DFT results

Formula & Space group & Method & Remark & Formation energy referenced to the Pmmm phases of SnGeO$_{4}$ and SnSiO$_{4}$ [meV/atom] \\
\hline
Sn$_{2}$SiGeO$_{8}$ & Pmmm & WC & doubtful: it includes the strain energy of another functional's geometry & -1.289 \\